Simulation summary

Compound	Space group	Theory	Remark	Result
B₄AlN₂As₃	R3m	PET-OMAD-S (machine-learned potential)	-	C11 -761.8 GPa; C12 1142 GPa; C13 71.51 GPa; C33 374.5 GPa; C44 -79.88 GPa
ScHfAg₄	P4/mmm	PET-MAD-S 1.6 (machine-learned potential)	-	C11 111.6 GPa; C12 111.9 GPa; C13 74.55 GPa; C33 170.4 GPa; C44 50.11 GPa
Sb₃AlN₃P	P3m1	PBEsol	doubtful: the cell is unstable against strain in DFT	C11 111.2 GPa; C12 119.1 GPa; C13 54.80 GPa; C33 128.2 GPa; C44 17.23 GPa
CsBa₂O₆At	R3̄	PET-MAD-S 1.6 (machine-learned potential)	-	C11 86.14 GPa; C12 45.84 GPa; C13 21.25 GPa; C33 69.64 GPa; C44 6.60 GPa
Cd₇Sn	Fm3̄m	MACE-MPA-0 (machine-learned potential)	-	C11 51.72 GPa; C12 31.79 GPa; C44 -1.72 GPa
Hf₂Sn	I4/mmm	PET-OMAD-S (machine-learned potential)	-	C11 126.0 GPa; C12 140.1 GPa; C13 78.05 GPa; C33 176.5 GPa; C44 88.39 GPa
K₃LuTa₂O₈	P3̄m1	SevenNet-0 (machine-learned potential)	-	C11 65.05 GPa; C12 50.04 GPa; C13 5.16 GPa; C33 65.91 GPa; C44 -0.44 GPa
Co₂RhAl	P4/mmm	HISS	doubtful: the cell is unstable against strain in DFT	C11 -67.74 GPa; C12 377.4 GPa; C13 77.53 GPa; C33 64.24 GPa; C44 -39.42 GPa